SiNF (Pmn21)
functional: HSE06 hybrid DFT
theoretical VBM–CBM gap: 6.9 eV